First-principles data

Calculations on a B(Ga)-N(i) pair in wurtzite gallium nitride [P6_3mc] (charge +1, Cs symmetry, local vibrational mode: the 8th highest of 8, in a phonon gap) with DFT (r2SCAN) yield a modal KE fraction (N neighbour, 1.61 Å from defect B) of 0.04, a modal KE fraction (N neighbour, 1.65 Å from defect B) of 0.02 and an angle between the c axis and the displacement of the defect N atom of 87 degrees.

With DFT (r2SCAN), we obtain for a Cd(In)-P(In) pair in zinc blende indium phosphide (charge -1, C1 symmetry, local vibrational mode: the 9th highest of 10, in a phonon gap) a KE(defect P)/KE(mode) of 0.76, a fraction of the mode's kinetic energy on one P atom 2.26 Å from the defect P atom of 0.05, a fraction of the mode's kinetic energy on one P atom 2.28 Å from the defect P atom of 0.04, a fraction of the mode's kinetic energy on one P atom 2.23 Å from the defect P atom of 0.02 and a vibration angle of the defect's P atom from a ⟨111⟩ direction of 5 degrees.